| Formula | Space group | Case | Method | Remark | Result |
|---|---|---|---|---|---|
| ZrO2 | P21/c | baddeleyite structure, axes a < b < c, β = 99°, in shear on (110) along [00-1], other stresses relaxed | PBEsol | - | shear force per unit deformed area at 12.2% shear strain 7.00 GPa |
| AlN | P6₃mc | ordered alloy formed by replacing 1 out of every 2 Al atoms with B, wurtzite-derived AlBN₂ supercell, neutral, Cm, B in whole (0001) planes, under (101̄0)[1̄21̄0] shear, other stress components fully relaxed | r2SCAN | the cell distorts with no load, and only one orientation of that was followed; B has broken a bond, so the cell is no longer wurtzite | shear force per unit deformed area at 1.4% shear strain 1.40 GPa; shear force per unit deformed area at 3.5% shear strain 3.24 GPa; shear force per unit deformed area at 7% shear strain 5.59 GPa; shear force per unit deformed area at 10.5% shear strain 7.05 GPa; shear force per unit deformed area at 12.2% shear strain 7.43 GPa; shear force per unit deformed area at 14% shear strain 7.61 GPa |
| Y2O3 | Ia-3 | bixbyite-type structure, in shear on (011) along [100], other stresses relaxed | r2SCAN | - | shear force per unit deformed area at 1.4% shear strain 1.05 GPa; shear force per unit deformed area at 3.5% shear strain 2.60 GPa; shear force per unit deformed area at 7% shear strain 5.16 GPa; shear force per unit deformed area at 10.5% shear strain 7.63 GPa; shear force per unit deformed area at 14% shear strain 9.94 GPa; shear force per unit deformed area at 17.5% shear strain 12.0 GPa |
| W | Pm3̄n | A15 structure, (011)[100] shear, all other stress components relaxed | RPBE | - | shear force per unit deformed area at 21% shear strain 18.1 GPa; shear force per unit deformed area at 24.5% shear strain 19.1 GPa; shear force per unit deformed area at 28% shear strain 18.8 GPa; shear force per unit deformed area at 31.5% shear strain 18.4 GPa |
| Co | Fm3̄m | sheared along [11̄0] on (111), cell otherwise free to relax | PBEsol | - | shear force per unit deformed area at 17.5% shear strain 7.08 GPa |
| SiC | P6₃mc | wurtzite, (0001)[21̄1̄0] shear, all other stress components relaxed | PBEsol | - | shear force per unit deformed area at 21% shear strain 26.4 GPa; shear force per unit deformed area at 24.5% shear strain 28.8 GPa; shear force per unit deformed area at 28% shear strain 30.3 GPa; shear force per unit deformed area at 31.5% shear strain 30.6 GPa; shear force per unit deformed area at 35% shear strain 29.7 GPa |
| CuBe | Pm3̄m | sheared along [11̄1] on (110), cell otherwise free to relax | RPBE | - | shear force per unit deformed area at 31.5% shear strain 4.42 GPa |
| InN | P63mc | wurtzite structure, in shear on (0001) along [1-100], other stresses relaxed | PBEsol | - | shear force per unit deformed area at 1.4% shear strain 0.67 GPa; shear force per unit deformed area at 3.5% shear strain 1.67 GPa; shear force per unit deformed area at 7% shear strain 3.29 GPa; shear force per unit deformed area at 10.5% shear strain 4.80 GPa; shear force per unit deformed area at 14% shear strain 6.14 GPa; shear force per unit deformed area at 17.5% shear strain 7.30 GPa |
| Ge₃N₄ | P6₃/m | β-Si₃N₄-type phase, (0001)[1̄21̄0] slip system, shear with all other strains free to relax | RPBE | - | shear force per unit deformed area at 1.4% shear strain 0.94 GPa; shear force per unit deformed area at 3.5% shear strain 2.31 GPa; shear force per unit deformed area at 7% shear strain 4.57 GPa; shear force per unit deformed area at 10.5% shear strain 6.73 GPa; shear force per unit deformed area at 14% shear strain 8.79 GPa; shear force per unit deformed area at 17.5% shear strain 10.8 GPa |
| ZnSe | F-43m | in shear on (111) along [11-2], other stresses relaxed | r2SCAN | - | shear force per unit deformed area at 42% shear strain 4.57 GPa; shear force per unit deformed area at 45.5% shear strain 4.78 GPa; shear force per unit deformed area at 49% shear strain 4.98 GPa; shear force per unit deformed area at 52.5% shear strain 5.10 GPa; shear force per unit deformed area at 56% shear strain 5.17 GPa; shear force per unit deformed area at 59.5% shear strain 5.11 GPa |
| HfS₂ | P3̄m1 | 1T polytype, shear on the (0001) plane along [21̄1̄0], all other stress components relaxed | r²SCAN+rVV10 | the indices depend on the axes' setting, which may be turned 180° about c from the usual one | shear force per unit deformed area at 9.5% shear strain 0.51 GPa; shear force per unit deformed area at 10.5% shear strain 0.49 GPa; shear force per unit deformed area at 14% shear strain 0.34 GPa |
| GaAs | F4̄3m | ordered alloy formed by replacing 1 out of every 8 As atoms with P, Ga₈As₇P (F4̄3m), uncharged cell, pure shear stress on (111) along [112̄], other stresses zero | r2SCAN | - | shear force per unit deformed area at 21% shear strain 5.65 GPa; shear force per unit deformed area at 24.5% shear strain 6.07 GPa; shear force per unit deformed area at 28% shear strain 6.34 GPa; shear force per unit deformed area at 31.5% shear strain 6.47 GPa; shear force per unit deformed area at 35% shear strain 6.46 GPa; shear force per unit deformed area at 38.5% shear strain 6.52 GPa |
| SiO₂ | P4₁2₁2 | α-cristobalite, shear on (010) along [100], other stresses relaxed | RPBE | past the first instability in r2SCAN | shear force per unit deformed area at 56% shear strain 15.8 GPa; shear force per unit deformed area at 56.9% shear strain 16.1 GPa |
| TaN | P6̄2m | ε phase, (112̄0)[0001] shear, other stress components relaxed | r2SCAN | - | shear force per unit deformed area at 19.2% shear strain 26.1 GPa; shear force per unit deformed area at 21% shear strain 25.0 GPa |
| CoSi | P2₁3 | B20 structure, (001)[100] shear, other stresses relaxed | RPBE | - | shear force per unit deformed area at 18.5% shear strain 16.0 GPa; shear force per unit deformed area at 19.2% shear strain 15.9 GPa; shear force per unit deformed area at 20.1% shear strain 15.5 GPa; shear force per unit deformed area at 21% shear strain 14.6 GPa |
| Sn | I4₁/amd | β-Sn-type lattice sheared on (010) toward [001], with every other stress component relaxed | PBEsol | so low a stress is rough, and there may be a later peak | shear force per unit deformed area at 1.4% shear strain 0.34 GPa; shear force per unit deformed area at 3.5% shear strain 0.81 GPa; shear force per unit deformed area at 5.2% shear strain 1.15 GPa; shear force per unit deformed area at 6.1% shear strain 1.29 GPa; shear force per unit deformed area at 7% shear strain 1.37 GPa; shear force per unit deformed area at 7.4% shear strain 1.41 GPa |
| NbAl₃ | I4/mmm | D022 structure, shear on the (001) plane in the [010] direction, remaining stresses relaxed to zero | RPBE | past the first instability in r2SCAN | shear force per unit deformed area at 24.5% shear strain 17.0 GPa; shear force per unit deformed area at 28% shear strain 17.6 GPa; shear force per unit deformed area at 31.5% shear strain 17.7 GPa; shear force per unit deformed area at 35% shear strain 17.2 GPa |
| NbN | Fm3̄m | sheared along [001] on (110), cell otherwise free to relax | PBEsol | in r2SCAN the structure is unstable, or nearly so, even before it's strained | shear force per unit deformed area at 38.5% shear strain 40.6 GPa; shear force per unit deformed area at 42% shear strain 48.4 GPa; shear force per unit deformed area at 45.5% shear strain 56.5 GPa; shear force per unit deformed area at 47.2% shear strain 59.9 GPa; shear force per unit deformed area at 48.1% shear strain 61.5 GPa |
| PtAl₂ | Fm3̄m | CaF2-type, under pure shear stress on (111) along [112̄] | RPBE | - | shear force per unit deformed area at 1.4% shear strain 0.49 GPa; shear force per unit deformed area at 3.5% shear strain 1.25 GPa; shear force per unit deformed area at 7% shear strain 2.66 GPa; shear force per unit deformed area at 10.5% shear strain 4.29 GPa; shear force per unit deformed area at 14% shear strain 5.64 GPa |
| HfSi₂ | Cmcm | C49 phase (c < a < b setting), (010)[100] shear, remaining stress components relaxed to zero | PBEsol | - | shear force per unit deformed area at 19.4% shear strain 15.8 GPa; shear force per unit deformed area at 20.2% shear strain 15.8 GPa; shear force per unit deformed area at 21% shear strain 15.6 GPa; shear force per unit deformed area at 21.4% shear strain 15.4 GPa; shear force per unit deformed area at 21.9% shear strain 15.1 GPa; shear force per unit deformed area at 22.8% shear strain 13.9 GPa |
| CoAl | Pm3̄m | (110)[001] shear at a constant hydrostatic pressure of 8 GPa, other stress components relaxed, stress and strain relative to the hydrostatic state | RPBE | - | shear force per unit deformed area at 1.4% shear strain 2.16 GPa; shear force per unit deformed area at 3.5% shear strain 5.36 GPa; shear force per unit deformed area at 7% shear strain 10.3 GPa; shear force per unit deformed area at 10.5% shear strain 14.7 GPa; shear force per unit deformed area at 14% shear strain 18.3 GPa; shear force per unit deformed area at 17.5% shear strain 20.9 GPa |
| RuSi | Pm3̄m | (110)[001] shear at a constant hydrostatic pressure of 8 GPa, other stress components relaxed, stress and strain relative to the hydrostatic state | PBEsol | past the first instability in r2SCAN | shear force per unit deformed area at 14% shear strain 14.7 GPa; shear force per unit deformed area at 17.5% shear strain 17.3 GPa; shear force per unit deformed area at 21% shear strain 18.9 GPa; shear force per unit deformed area at 24.5% shear strain 19.7 GPa; shear force per unit deformed area at 28% shear strain 20.0 GPa; shear force per unit deformed area at 31.5% shear strain 20.0 GPa |
| Ru2Al3 | I4/mmm | Os2Al3-type structure, in shear on (110) along [1-10], other stresses relaxed | RPBE | - | shear force per unit deformed area at 17.5% shear strain 13.2 GPa; shear force per unit deformed area at 18.4% shear strain 13.0 GPa; shear force per unit deformed area at 19.2% shear strain 12.6 GPa; shear force per unit deformed area at 21% shear strain 11.7 GPa |
| BaF₂ | Fm3̄m | CaF2-type, under pure shear stress on (001) along [100] | r2SCAN | - | shear force per unit deformed area at 21% shear strain 5.39 GPa; shear force per unit deformed area at 24.5% shear strain 6.18 GPa; shear force per unit deformed area at 28% shear strain 6.86 GPa |
| Al₃Sc | Pm3̄m | L1₂, (110) plane, [001] shear direction, other stresses zero | r2SCAN | - | shear force per unit deformed area at 21% shear strain 13.9 GPa |
| Pd₂Si | P6̄2m | Fe₂P-type, (0001)[1̄21̄0] shear, other stress components relaxed | PBEsol | - | shear force per unit deformed area at 15.2% shear strain 11.4 GPa; shear force per unit deformed area at 16.3% shear strain 11.4 GPa; shear force per unit deformed area at 17.5% shear strain 10.9 GPa |
| InAs | F-43m | in shear on (111) along [1-10], other stresses relaxed | PBEsol | - | shear force per unit deformed area at 21% shear strain 3.38 GPa; shear force per unit deformed area at 24.5% shear strain 3.59 GPa; shear force per unit deformed area at 28% shear strain 3.67 GPa; shear force per unit deformed area at 31.5% shear strain 3.59 GPa |
| FeAl | Pm3̄m | sheared along [1̄1̄1] on (112), cell otherwise free to relax | PBEsol | - | shear force per unit deformed area at 1.4% shear strain 1.21 GPa; shear force per unit deformed area at 3.5% shear strain 2.96 GPa; shear force per unit deformed area at 7% shear strain 5.64 GPa |
| NbSi₂ | P6₂22 | C40 structure, (112̄0)[0001] shear, all other stress components relaxed | PBEsol | - | shear force per unit deformed area at 1.4% shear strain 1.93 GPa; shear force per unit deformed area at 3.5% shear strain 4.82 GPa; shear force per unit deformed area at 7% shear strain 9.53 GPa; shear force per unit deformed area at 10.5% shear strain 14.0 GPa; shear force per unit deformed area at 14% shear strain 17.9 GPa; shear force per unit deformed area at 17.5% shear strain 21.0 GPa |
| Si₃N₄ | P31c | α-Si₃N₄-type, shear plane (0001), shear direction [112̄0], stress-free in all other components | r2SCAN | the indices depend on the axes' setting, which may be turned 180° about c from the usual one | shear force per unit deformed area at 21% shear strain 28.8 GPa; shear force per unit deformed area at 24.5% shear strain 33.7 GPa; shear force per unit deformed area at 28% shear strain 38.7 GPa; shear force per unit deformed area at 31.5% shear strain 43.4 GPa; shear force per unit deformed area at 35% shear strain 46.6 GPa; shear force per unit deformed area at 36.8% shear strain 46.2 GPa |
| AuAl₂ | Fm3̄m | CaF2-type, under pure shear stress on (001) along [110] | PBEsol | past the first instability in r2SCAN | shear force per unit deformed area at 14% shear strain 7.16 GPa; shear force per unit deformed area at 17.5% shear strain 8.76 GPa; shear force per unit deformed area at 21% shear strain 10.1 GPa; shear force per unit deformed area at 22.6% shear strain 10.3 GPa; shear force per unit deformed area at 24.5% shear strain 10.0 GPa; shear force per unit deformed area at 28% shear strain 9.44 GPa |